Computed values

Formula  System  Method  ZPE correction to the activation energy from the adsorbed state [eV]  Zero-point energy difference, transition state minus isolated reactants [eV]  Zero-point energy term in the adsorption energy of the pre-reaction complex [eV]  Change in zero-point energy from the separated reactants to the product [eV]
Si(111), with one H on each top Si atom  etch step (*Si)3Si(OCH3) + HF(g) → (*Si)2SiF(OCH3) + *SiH (HF breaking the Si-Si back bond), 1.15 nm² cell  r2SCAN+rVV10  -0.16  -0.08  0.08  0.03